amorphous In-Zn oxide (In:Zn = 1:3), H atom (neighbours In at 1.73 Å (which has 3 O); nearest O at 2.89 and 2.91 Å) at an O vacancy holding one H (charge -1; as H on metal; the missing O was bonded to 3 In and 1 Zn; nearest metals Zn at 1.8 Å, In at 1.9 Å, Zn at 2.0 Å, In at 2.8 Å and In at 3.7 Å) | r2SCAN meta-GGA (remark: such values missed their lab check, which had only other elements; a learned potential made the glass; it may ionize in a larger cell; metals trap two of the electrons, and in HSE06 such forms are almost never as stable as charge +1; includes a lasting rearrangement of the glass) | quadrupole coupling C_Q of ²H 0.062 MHz | field-gradient asymmetry η 0.10
a-InZnO (In:Zn = 2:1), H atom (neighbours In at 1.77 Å (which has 4 O), In at 2.40 Å (5 O); nearest O at 2.75 and 2.79 Å) at an O vacancy holding one H (charge -1; as H on metal; the missing O was bonded to 3 In and 1 Zn; nearest metals In at 1.8 Å, In at 2.3 Å, Zn at 2.7 Å, In at 3.7 Å and In at 3.8 Å) | HSE06 on r2SCAN geometries (remark: such values missed their lab check, which had only other elements; a learned potential made the glass; it may ionize in a larger cell; metals trap two of the electrons, and in HSE06 such forms are almost never as stable as charge +1) | quadrupole coupling C_Q of ²H 0.050 MHz | field-gradient asymmetry η 0.24
amorphous In-Ga-Zn oxide (In:Ga:Zn = 3:2:1), H atom (neighbours Zn at 1.71 Å (which has 4 O), Zn at 1.76 Å (4 O); nearest O at 2.55 and 2.62 Å) at an O vacancy with one H 2.9 Å away (charge -1; as H on metal; the missing O was bonded to 1 In, 1 Ga and 2 Zn; the metals nearest to the vacant site are Ga at 1.7 Å, In at 1.9 Å, Zn at 2.2 Å, Zn at 2.3 Å and In at 3.6 Å) | r2SCAN meta-GGA (remark: such values missed their lab check, which had only other elements; a learned potential made the glass; it may ionize in a larger cell; metals trap two of the electrons, and in HSE06 such forms are almost never as stable as charge +1) | quadrupole coupling C_Q of ²H 0.061 MHz | field-gradient asymmetry η 0.14
amorphous Ga-Zn oxide (Ga:Zn = 5:1), H atom (neighbours Ga at 1.63 Å (which has 4 O), Ga at 2.08 Å (4 O); nearest O at 2.34 and 2.38 Å) at an O vacancy holding one H (charge -1; as H on metal; the missing O was bonded to 2 Ga and 2 Zn; nearest metals Zn at 1.6 Å, Ga at 1.8 Å, Ga at 2.1 Å, Zn at 2.2 Å and Ga at 3.2 Å) | r2SCAN meta-GGA (remark: such values missed their lab check, which had only other elements; a learned potential made the glass; metals trap two of the electrons) | quadrupole coupling C_Q of ²H 0.053 MHz | field-gradient asymmetry η 0.39
am-InGaZnO₄, H atom (neighbours Zn at 1.78 Å (which has 3 O), Zn at 1.80 Å (3 O), Zn at 2.01 Å (4 O); nearest O at 2.47 and 2.65 Å) at an O vacancy holding one H (charge -1; as H on metal; the missing O was bonded to 1 Ga and 3 Zn; nearest metals Zn at 1.6 Å, Zn at 1.8 Å, Ga at 1.9 Å, Zn at 2.0 Å and In at 3.4 Å) | LAK on r2SCAN geometries (remark: such values missed their lab check, which had only other elements; a learned potential made the glass; metals trap two of the electrons, and in HSE06 such forms are almost never as stable as charge +1; the sign means little, as η is near 1) | quadrupole coupling C_Q of ²H -0.033 MHz | field-gradient asymmetry η 0.98
a-GaZnO (Ga:Zn = 1:1), H atom (of a hydroxyl; nearest O at 0.975 and 1.87 Å; its O has Zn at 1.94 Å (which has 4 O), Zn at 2.05 Å (6 O)) at interstitial H (charge -1; as a hydroxyl; nearest metals Zn at 2.2 Å, Zn at 2.5 Å, Ga at 2.7 Å, Ga at 2.8 Å and Ga at 3.0 Å) | LAK on r2SCAN geometries (remark: such values missed their lab check, which had only other elements; a learned potential made the glass; metals trap two of the electrons) | quadrupole coupling C_Q of ²H 0.267 MHz | field-gradient asymmetry η 0.03
amorphous In-Ga oxide (In:Ga = 1:5), H atom (of a hydroxyl; nearest O at 0.968 and 2.07 Å; its O has Ga at 1.92 Å (which has 5 O), In at 2.12 Å (5 O)) at an O vacancy holding two H (charge +2; as one H on metal and a hydroxyl; the missing O was bonded to 3 Ga; nearest metals Ga at 1.9 Å, Ga at 1.9 Å, Ga at 3.1 Å, Ga at 3.8 Å and Ga at 3.9 Å) | LAK on r2SCAN geometries (remark: such values missed their lab check, which had only other elements; a learned potential made the glass) | quadrupole coupling C_Q of ²H 0.289 MHz | field-gradient asymmetry η 0.03
a-InGaO (In:Ga = 2:1), H atom (neighbours Ga at 1.65 Å (which has 4 O), In at 2.20 Å (5 O); nearest O at 2.55 and 2.75 Å) at an O vacancy holding one H (charge -1; as H on metal; the missing O was bonded to 1 In and 2 Ga; nearest metals Ga at 1.8 Å, Ga at 2.0 Å, In at 2.4 Å, Ga at 2.8 Å and In at 3.1 Å) | LAK on r2SCAN geometries (remark: such values missed their lab check, which had only other elements; a learned potential made the glass; it may ionize in a larger cell; metals trap two of the electrons, and in HSE06 such forms are almost never as stable as charge +1) | quadrupole coupling C_Q of ²H 0.069 MHz | field-gradient asymmetry η 0.11
a-InZnO (In:Zn = 1:5), H atom (neighbours In at 1.81 Å (which has 5 O), Zn at 1.81 Å (4 O); nearest O at 2.54 and 2.56 Å) at interstitial H (charge -1; as H on metal; nearest metals In at 1.8 Å, Zn at 1.8 Å, Zn at 2.8 Å, Zn at 2.9 Å and Zn at 3.0 Å) | HSE06 on r2SCAN geometries (remark: such values missed their lab check, which had only other elements; a learned potential made the glass; usually not the lowest form at this charge) | quadrupole coupling C_Q of ²H 0.069 MHz | field-gradient asymmetry η 0.12
amorphous Ga-Zn oxide (Ga:Zn = 1:5), H atom (of a hydroxyl; nearest O at 0.969 and 2.10 Å; its O has Zn at 2.07 Å (which has 5 O), Zn at 2.07 Å (5 O), Zn at 2.11 Å (4 O)) at interstitial H (charge -1; as a hydroxyl; nearest metals Zn at 2.4 Å, Zn at 2.5 Å, Zn at 2.6 Å, Zn at 2.6 Å and Zn at 2.8 Å) | HSE06 on r2SCAN geometries (remark: such values missed their lab check, which had only other elements; a learned potential made the glass; it may ionize in a larger cell; metals trap two of the electrons, and in HSE06 such forms are almost never as stable as charge +1; includes a lasting rearrangement of the glass) | quadrupole coupling C_Q of ²H 0.289 MHz | field-gradient asymmetry η 0.06
amorphous In-Zn oxide (In:Zn = 5:1), H atom (neighbours In at 1.83 Å (which has 4 O), Zn at 2.16 Å (4 O); nearest O at 2.63 and 2.78 Å) at an O vacancy holding two H (charge 0; as two H on metals; the missing O was bonded to 3 In; nearest metals In at 2.0 Å, In at 2.1 Å, In at 2.2 Å, In at 3.3 Å and Zn at 3.3 Å) | HSE06 on r2SCAN geometries (remark: such values missed their lab check, which had only other elements; a learned potential made the glass) | quadrupole coupling C_Q of ²H 0.046 MHz | field-gradient asymmetry η 0.18
a-GaZnO (Ga:Zn = 1:2), H atom (of a hydroxyl; nearest O at 0.971 and 1.97 Å; its O has Zn at 1.93 Å (which has 4 O), Zn at 1.97 Å (3 O)) at interstitial H (charge -1; as a hydroxyl; nearest metals Zn at 2.4 Å, Zn at 2.5 Å, Zn at 2.6 Å, Zn at 2.6 Å and Ga at 3.2 Å) | r2SCAN meta-GGA (remark: such values missed their lab check, which had only other elements; a learned potential made the glass; metals trap two of the electrons, and in HSE06 such forms are almost never as stable as charge +1; includes a lasting rearrangement of the glass) | quadrupole coupling C_Q of ²H 0.276 MHz | field-gradient asymmetry η 0.03
a-InZnO (In:Zn = 1:2), H atom (neighbours Zn at 1.63 Å (which has 3 O), Zn at 1.65 Å (3 O); nearest O at 2.82 and 2.85 Å) at an O vacancy holding one H (charge +1; as H on metal; the missing O was bonded to 3 Zn; nearest metals Zn at 1.7 Å, Zn at 1.8 Å, Zn at 2.7 Å, Zn at 2.9 Å and Zn at 3.2 Å) | HSE06 on r2SCAN geometries (remark: such values missed their lab check, which had only other elements; a learned potential made the glass) | quadrupole coupling C_Q of ²H 0.059 MHz | field-gradient asymmetry η 0.78
amorphous In-Ga-Zn oxide (In:Ga:Zn = 1:4:1), H atom (neighbours In at 1.78 Å (which has 5 O); nearest O at 2.53 and 2.65 Å) at an O vacancy holding two H (charge 0; as two H on metals; the missing O was bonded to 1 In, 1 Ga and 1 Zn; nearest metals Zn at 2.1 Å, Ga at 2.2 Å, In at 2.6 Å, Ga at 2.8 Å and Zn at 3.1 Å) | HSE06 on r2SCAN geometries (remark: such values missed their lab check, which had only other elements; a learned potential made the glass) | quadrupole coupling C_Q of ²H 0.049 MHz | field-gradient asymmetry η 0.16
amorphous indium gallium zinc oxide with an atomic ratio of In:Ga:Zn = 4:1:1, H atom (neighbours In at 1.92 Å (which has 4 O), In at 2.03 Å (5 O); nearest O at 2.73 and 2.90 Å) at an O vacancy holding one H (charge +1; as H on metal; the missing O was bonded to 3 In and 1 Zn; nearest metals In at 2.2 Å, In at 2.3 Å, Zn at 2.5 Å, In at 2.6 Å and Ga at 3.3 Å) | LAK on r2SCAN geometries (remark: such values missed their lab check, which had only other elements; a learned potential made the glass) | quadrupole coupling C_Q of ²H 0.030 MHz | field-gradient asymmetry η 0.83
a-InGaO (In:Ga = 1:1), H atom (neighbours In at 1.83 Å (which has 4 O), In at 2.01 Å (5 O); nearest O at 2.33 and 2.46 Å) at an O vacancy holding one H (charge -1; as H on metal; the missing O was bonded to 3 In and 1 Ga; nearest metals Ga at 1.7 Å, In at 2.0 Å, In at 2.4 Å, In at 2.7 Å and In at 2.9 Å) | r2SCAN meta-GGA (remark: such values missed their lab check, which had only other elements; a learned potential made the glass; the structure isn't a minimum in HSE06; it may ionize in a larger cell; metals trap two of the electrons, and in HSE06 such forms are almost never as stable as charge +1) | quadrupole coupling C_Q of ²H 0.045 MHz | field-gradient asymmetry η 0.55
amorphous indium gallium zinc oxide with an atomic ratio of In:Ga:Zn = 2:3:1, H atom (of a hydroxyl; nearest O at 0.977 and 1.74 Å; its O has Ga at 1.93 Å (which has 5 O), In at 2.14 Å (6 O)) at interstitial H (charge -1; as a hydroxyl; nearest metals In at 2.6 Å, Ga at 2.6 Å, In at 2.7 Å, Ga at 2.8 Å and In at 2.8 Å) | r2SCAN meta-GGA (remark: such values missed their lab check, which had only other elements; a learned potential made the glass; metals trap two of the electrons, and in HSE06 such forms are almost never as stable as charge +1; includes a lasting rearrangement of the glass) | quadrupole coupling C_Q of ²H 0.245 MHz | field-gradient asymmetry η 0.04
amorphous indium gallium zinc oxide with an atomic ratio of In:Ga:Zn = 2:1:2, H atom (neighbours Zn at 1.65 Å (which has 3 O), Zn at 1.67 Å (3 O); nearest O at 2.63 and 2.78 Å) at an O vacancy holding one H (charge +1; as H on metal; the missing O was bonded to 1 Ga and 3 Zn; nearest metals Zn at 2.0 Å, Zn at 2.2 Å, Ga at 2.3 Å, Zn at 2.7 Å and Zn at 3.3 Å) | r2SCAN meta-GGA (remark: such values missed their lab check, which had only other elements; a learned potential made the glass) | quadrupole coupling C_Q of ²H 0.078 MHz | field-gradient asymmetry η 0.23
a-InGaO (In:Ga = 1:2), H atom (neighbours Ga at 1.70 Å (which has 4 O), In at 2.00 Å (5 O); nearest O at 2.35 and 2.40 Å) at an O vacancy with one H 2.7 Å away (charge -1; as H on metal; the missing O was bonded to 1 In and 2 Ga; the metals nearest to the vacant site are Ga at 0.8 Å, In at 2.3 Å, Ga at 2.8 Å, Ga at 3.2 Å and Ga at 3.5 Å) | HSE06 on r2SCAN geometries (remark: such values missed their lab check, which had only other elements; a learned potential made the glass; metals trap two of the electrons, and in HSE06 such forms are almost never as stable as charge +1) | quadrupole coupling C_Q of ²H 0.042 MHz | field-gradient asymmetry η 0.53
amorphous indium gallium zinc oxide with an atomic ratio of In:Ga:Zn = 3:1:1, H atom (neighbours Ga at 1.55 Å (which has 4 O), Ga at 2.14 Å (4 O); nearest O at 2.52 and 2.52 Å; H at 2.26 Å) at an O vacancy holding two H (charge 0; as two H on metals; the missing O was bonded to 1 In and 2 Ga; nearest metals Ga at 2.0 Å, Ga at 2.2 Å, In at 2.7 Å, In at 3.4 Å and In at 3.6 Å) | r2SCAN meta-GGA (remark: such values missed their lab check, which had only other elements; a learned potential made the glass) | quadrupole coupling C_Q of ²H 0.086 MHz | field-gradient asymmetry η 0.11
amorphous indium gallium zinc oxide with an atomic ratio of In:Ga:Zn = 5:1:6, H atom (neighbours Zn at 1.66 Å (which has 3 O), Zn at 1.79 Å (4 O); nearest O at 2.59 and 2.77 Å) at interstitial H (charge -1; as H on metal; nearest metals Zn at 1.7 Å, Zn at 1.8 Å, Zn at 2.9 Å, Zn at 2.9 Å and In at 3.1 Å) | LAK on r2SCAN geometries (remark: such values missed their lab check, which had only other elements; a learned potential made the glass; usually not the lowest form at this charge) | quadrupole coupling C_Q of ²H 0.060 MHz | field-gradient asymmetry η 0.30
amorphous indium gallium zinc oxide with an atomic ratio of In:Ga:Zn = 2:1:3, H atom (neighbours Zn at 1.67 Å (which has 3 O), Zn at 1.69 Å (4 O); nearest O at 2.57 and 2.69 Å) at interstitial H (charge -1; as H on metal; nearest metals Zn at 1.7 Å, Zn at 1.7 Å, Zn at 2.5 Å, Zn at 2.7 Å and In at 3.0 Å) | HSE06 on r2SCAN geometries (remark: such values missed their lab check, which had only other elements; a learned potential made the glass; usually not the lowest form at this charge; includes a lasting rearrangement of the glass; the sign means little, as η is near 1) | quadrupole coupling C_Q of ²H 0.047 MHz | field-gradient asymmetry η 0.90
amorphous indium gallium zinc oxide with an atomic ratio of In:Ga:Zn = 1:2:1, H atom (neighbours Ga at 1.60 Å (which has 4 O), Ga at 2.05 Å (3 O); nearest O at 2.67 and 2.71 Å) at an O vacancy holding one H (charge -1; as H on metal; the missing O was bonded to 1 In and 2 Ga; nearest metals Ga at 1.7 Å, Ga at 2.1 Å, Ga at 2.5 Å, In at 3.2 Å and In at 3.4 Å) | HSE06 on r2SCAN geometries (remark: such values missed their lab check, which had only other elements; a learned potential made the glass; metals trap two of the electrons, and in HSE06 such forms are almost never as stable as charge +1; includes a lasting rearrangement of the glass) | quadrupole coupling C_Q of ²H 0.077 MHz | field-gradient asymmetry η 0.13
a-GaZnO (Ga:Zn = 2:1), H atom (neighbours Ga at 1.56 Å (which has 3 O); nearest O at 2.58 and 2.75 Å) at interstitial H (charge -1; as H on metal; nearest metals Ga at 1.6 Å, Ga at 2.7 Å, Zn at 3.0 Å, Zn at 3.0 Å and Ga at 3.1 Å) | LAK on r2SCAN geometries (remark: such values missed their lab check, which had only other elements; a learned potential made the glass; usually not the lowest form at this charge) | quadrupole coupling C_Q of ²H 0.082 MHz | field-gradient asymmetry η 0.05
amorphous In-Ga-Zn oxide (In:Ga:Zn = 1:1:4), H atom (neighbours Zn at 1.86 Å (which has 3 O), Zn at 1.90 Å (4 O), In at 1.90 Å (4 O); nearest O at 2.46 and 2.65 Å) at an O vacancy holding one H (charge +1; as H on metal; the missing O was bonded to 2 In and 2 Zn; nearest metals In at 1.9 Å, Zn at 2.0 Å, Zn at 2.2 Å, In at 3.0 Å and Ga at 3.0 Å) | LAK on r2SCAN geometries (remark: such values missed their lab check, which had only other elements; a learned potential made the glass; the sign means little, as η is near 1) | quadrupole coupling C_Q of ²H 0.042 MHz | field-gradient asymmetry η 0.90
a-InZnO (In:Zn = 1:1), H atom (of a hydroxyl; nearest O at 1.020 and 1.58 Å; its O has In at 2.20 Å (which has 6 O), In at 2.22 Å (6 O), In at 2.37 Å (6 O)) at interstitial H (charge -1; as a hydroxyl; nearest metals In at 2.5 Å, In at 2.5 Å, In at 2.7 Å, Zn at 2.8 Å and In at 2.9 Å) | LAK on r2SCAN geometries (remark: such values missed their lab check, which had only other elements; a learned potential made the glass; it may ionize in a larger cell; metals trap two of the electrons, and in HSE06 such forms are almost never as stable as charge +1) | quadrupole coupling C_Q of ²H 0.148 MHz | field-gradient asymmetry η 0.01